Ca<sub>2</sub>Y<sub>2</sub>AgAuTe<sub>6</sub> (space group Amm2) / r2SCAN+D3(BJ)-ATM / electron effective mass 0.60 m₀
HgZn5Se6 (space group C222) / r2SCAN meta-GGA / electron effective mass 0.10 m₀